GeWO4 (C2/c)
functional: HSE06 hybrid DFT
calculated least direct gap: 3.77 eV

LiScS₂ (#156)
functional: HSE06 hybrid DFT
calculated least direct gap: 3.77 eV